DFT results

With Stillinger-Weber (force field), we obtain for Cd5S3SeTe (Imm2, orthorhombic) a B0 of 55 GPa.

Calculations on Hf2W3 (R-3m, rhombohedral) with PET-OMAD-S (machine-learned potential) yield a B0 of 191 GPa.

Calculations on TaSnSe2 (P-6m2, hexagonal) with rev-vdW-DF2 yield a B0 of 63 GPa.

Calculations on CsTiO6I (P312, trigonal) with DFT (PBEsol) yield a B0 of 52 GPa.

With PET-OMAD-S (machine-learned potential), we obtain for Ti2VPd3Ge3 (Amm2, orthorhombic) (remark: not the ground state) a B0 of 162 GPa.

With DFT (PBEsol), we obtain for Ti2VNi (P4/mmm) a B0 of 162 GPa.

With r2SCAN meta-GGA, we obtain for Pd4NiAu (P4/mmm, tetragonal) a B0 of 180 GPa.

With PET-OMat-S (machine-learned potential), we obtain for IrNiCuAl (F-43m, cubic) a B0 of 195 GPa.

With PET-OMat-S (machine-learned potential), we obtain for Ti2NbMoSi4 (Pmm2, orthorhombic) a B0 of 143 GPa.

With PET-MAD-S 1.6 (machine-learned potential), we obtain for Bi3Sb2S (P-3m1) a B0 of 62 GPa.

Calculations on CuGaSiSe4 (I-4, tetragonal) with DFT (PBEsol) yield a B0 of 44 GPa.

With PET-OMat-S (machine-learned potential), we obtain for GaAl3As2Sb2 (P3m1, trigonal) a B0 of 53 GPa.